* SnGe in P6₃mc, +0.8% [112̄0] uniaxial strain: DFT (PBE) average transverse strain -0.172 %
* Al₂O₃ in R3̄, +2% [0001] uniaxial strain: DFT (PBEsol) average transverse strain -0.239 %
* InGa3Te4 in P3m1, +0.75% uniaxial strain along [1-100]: rVV10 average transverse strain -0.246 %
* PbCdSSe in R3m, +1% [0001] uniaxial strain: DFT (PBEsol) average transverse strain -0.355 %
* Y₁₀Ge₃Si₃ in P6̄2m, -0.75% [0001] uniaxial strain: DFT (PBE) average transverse strain 0.118 %
* TiTa₅Al₂C₄ in P3m1, -2.4% [112̄0] uniaxial strain: DFT-LDA average transverse strain 0.575 %
* tetragonal InTe in I4/mcm, -1.5% uniaxial strain along [110]: DFT (PBE) average transverse strain 0.280 %
* Li4Sr in P63/mmc, -2.4% uniaxial strain along [0001]: DFT (PBE) average transverse strain 0.503 %
* Sc₃InN₄ in R3̄m, -3% [0001] uniaxial strain: DFT (PBEsol) average transverse strain 0.645 %
* O3-NaScO2 in R-3m, +2.4% uniaxial strain along [0001]: DFT (PBE) average transverse strain -0.230 %
* WMo₃Se₆Te₂ in P3m1, +1% [11̄00] uniaxial strain: rev-vdW-DF2 average transverse strain -0.203 %
* Hf₂ZrS₆ in P3̄m1, -0.75% [11̄00] uniaxial strain: PBE+D3(BJ) average transverse strain 0.128 %
* AgCuIn₄ in I422, +1% [001] uniaxial strain: r2SCAN meta-GGA average transverse strain -0.370 %
* Cu₂InGaSe₄ in I4̄, +4.5% [001] uniaxial strain: DFT (PBEsol) average transverse strain -1.704 %
* Na₂Zn₂CSe in P4mm, +3% [110] uniaxial strain: DFT (PBEsol) average transverse strain -0.658 %
* ZnSnAsSb in R3m, -2% [11̄00] uniaxial strain: DFT (PBEsol) average transverse strain 0.544 %
* SiGe in P3m1, -1.5% [11̄00] uniaxial strain: DFT (PBE) average transverse strain 0.285 %
* IrCu in P6̄m2, -2.25% [11̄00] uniaxial strain: DFT (PBEsol) average transverse strain 0.745 %
* CdZnS₂ in P3m1, -2.4% [11̄00] uniaxial strain: DFT (PBEsol) average transverse strain 0.786 %
* phenacite-type Ge₃N₄, -0.8% [0001] uniaxial strain: DFT (PBE) average transverse strain 0.159 %
* PbSn₂C₃ in P3m1, -3% [0001] uniaxial strain: DFT (PBEsol) average transverse strain 0.558 %
* Sn₄As₃ in R3̄m, +3.6% [11̄00] uniaxial strain: DFT (PBEsol) average transverse strain -1.152 %
* Ba₂La₂MnO₆ in I4/mmm, -1.5% [110] uniaxial strain: DFT (PBEsol) average transverse strain 0.555 %
* Ga3Al3N5P in P3m1, +0.5% uniaxial strain along [1-100]: DFT (PBE) average transverse strain -0.116 %